Calculated properties

Cu2O3 in R-3c, no. 167 was studied in HSE06, where its theoretical least direct gap equals 2.22 eV. Within HSE06, AlAsTe in P213, no. 198 is found to have a theoretical least direct gap of 1.69 eV, a theoretical band gap with spin-orbit coupling of 0.87 eV and a theoretical least direct gap with spin-orbit coupling of 1.65 eV. Within HSE06, WTeSe in P-3m1, no. 164 is found to have a theoretical least direct gap of 0.85 eV, a theoretical band gap with spin-orbit coupling of 0.58 eV and a theoretical least direct gap with spin-orbit coupling of 0.58 eV. Within HSE06, ZnTlSb in Pnma is found to have a theoretical least direct gap of 0.55 eV, a theoretical band gap with spin-orbit coupling of 0.10 eV and a theoretical least direct gap with spin-orbit coupling of 0.39 eV. Rb2Sc2PaSe6 in C2/m, no. 12 was studied in HSE06, where its theoretical least direct gap equals 1.85 eV. C16H11FO4 in P-1, no. 2 was studied in HSE06, where its theoretical least direct gap equals 2.85 eV and its theoretical band gap with spin-orbit coupling equals 2.85 eV. Fr2PuTe3 in C2/m, no. 12 was studied in r2SCAN+rVV10, where its theoretical least direct gap equals 0.23 eV and its theoretical band gap with spin-orbit coupling equals 0.13 eV. Within HSE06, Ba2YbIrO6 in Fm-3m, no. 225 is found to have a theoretical least direct gap of 1.21 eV. Al(SH)S in Cmc21, no. 36 was studied in HSE06, where its theoretical least direct gap equals 2.83 eV and its theoretical band gap with spin-orbit coupling equals 2.83 eV. C18H36N8O8S2 in P-1, no. 2 was studied in HSE06, where its theoretical least direct gap equals 4.41 eV and its theoretical band gap with spin-orbit coupling equals 4.39 eV. Within HSE06, quadruple perovskite YCu3Fe4O12 in Im-3 is found to have a theoretical least direct gap of 2.07 eV. Within HSE06, CaSeO3 in P21/c, no. 14 is found to have a theoretical least direct gap of 5.95 eV and a theoretical band gap with spin-orbit coupling of 5.66 eV. C15H14BrNO2 in P-1, no. 2 was studied in r2SCAN+rVV10, where its theoretical least direct gap equals 3.61 eV. Within HSE06, Bi6ZnO4(AsO4)4 in P1, no. 1 is found to have a theoretical least direct gap of 4.73 eV, a theoretical band gap with spin-orbit coupling of 4.16 eV and a theoretical least direct gap with spin-orbit coupling of 4.22 eV. hexagonal MnTe was studied in HSE06, where its theoretical least direct gap equals 2.17 eV and its theoretical band gap with spin-orbit coupling equals 1.09 eV. Experiment gives MnTe (P63/mmc) a smallest direct gap of 1.3 eV (NiAs type, approximate) and a band gap of 1.3 eV (NiAs type). Within HSE06, CsKCeS3 in C2/c is found to have a theoretical least direct gap of 2.26 eV, a theoretical band gap with spin-orbit coupling of 2.13 eV and a theoretical least direct gap with spin-orbit coupling of 2.14 eV. Within HSE06, FrK2Cu3P2 in R-3m is found to have a theoretical least direct gap of 1.93 eV, a theoretical band gap with spin-orbit coupling of 1.93 eV and a theoretical least direct gap with spin-orbit coupling of 1.93 eV. Within GW (G₀W₀@r2SCAN), barytocalcite Ba0.5Ca0.5CO3 is found to have a theoretical least direct gap of 8.51 eV, a quasiparticle weight at valence top of 0.80, a quasiparticle weight at conduction bottom of 0.85, a theoretical band gap with spin-orbit coupling of 8.30 eV and a theoretical least direct gap with spin-orbit coupling of 8.51 eV. Within HSE06, SrV2F12 in P-4m2, no. 115 is found to have a theoretical least direct gap of 4.89 eV and a theoretical band gap with spin-orbit coupling of 4.82 eV. RbGaTe2 in I4/mcm, no. 140 was studied in HSE06, where its theoretical least direct gap equals 1.88 eV, its theoretical band gap with spin-orbit coupling equals 1.27 eV and its theoretical least direct gap with spin-orbit coupling equals 1.87 eV. Ag2HgGeSe2S2 in Fmm2, no. 42 was studied in HSE06, where its theoretical least direct gap equals 0.82 eV, its theoretical band gap with spin-orbit coupling equals 0.79 eV and its theoretical least direct gap with spin-orbit coupling equals 0.79 eV. Within HSE06, CeTa4O12 in I4/mmm is found to have a theoretical least direct gap of 2.86 eV, a theoretical band gap with spin-orbit coupling of 2.56 eV and a theoretical least direct gap with spin-orbit coupling of 2.71 eV. Cs2NaNbI6 in Fm-3m, no. 225 was studied in HSE06, where its theoretical least direct gap equals 1.57 eV. Ba2MgMo4O10(SeO3)4 in P1 was studied in HSE06, where its theoretical least direct gap equals 1.98 eV.